First-principles data

Compound	Space group	Method	Calculated band gap Eg [eV]
CsMgBeBr₅	P1	LDA	4.04